Simulation summary

r²SCAN run on BeCaO2 in I-42d finished: cell volume per atom = 10 Å³ per atom